Calculations on an O vacancy with 2 N in place of 2 O beside it near the interface of amorphous HfO2 on amorphous In2O3 (a-In2O3 side of interface 1, d = 1.3 Å) with hybrid DFT (HSE06) (remark: one site in one model; a nearby site is lower; a lower state of another sort isn't counted; a lower structure may be missing; the defect moves or rebonds away from this site; an unsure charge correction; not checked against measurements) yield a passivation energy relative to N2 and O2 molecular reservoirs (negative = exothermic), E_F at midgap of amorphous In2O3 of 4.34 eV.
Calculations on an O vacancy next to 2 N incorporated in place of 2 O near the interface of an amorphous SiO2 film on amorphous InGaZnO4 in model 2 (a-InGaZnO4 side of interface 1, d = 3.2 Å) with DFT (r2SCAN) (remark: one site in one model; a nearby site is lower; a lower state of another sort isn't counted; a lower structure may be missing; involves a charge at which two N have bonded as N2 or its anion; the defect moves or rebonds away from this site; an unsure charge correction; not checked against measurements) yield a passivation energy relative to N2 and O2 molecular reservoirs (negative = exothermic), E_F at midgap of amorphous InGaZnO4 of 0.83 eV.
Calculations on an O vacancy with 2 N in place of 2 O beside it near the interface of amorphous HfO2 on amorphous InGaZn4O7 (a-HfO2 side of interface 1, d = 0.2 Å) with HISS (remark: one site in one model; the defect moves or rebonds away from this site; a lower structure may be missing; involves a charge at which two N have bonded as N2 or its anion; its depth differs with its charge; not checked against measurements) yield a passivation energy relative to N2 and O2 molecular reservoirs (negative = exothermic), E_F at midgap of amorphous InGaZn4O7 of 2.46 eV.